Computed values

Q: What does DFT-LDA give for CSiO<sub>4</sub> [F-43m]?
A: The bulk modulus is 187 GPa.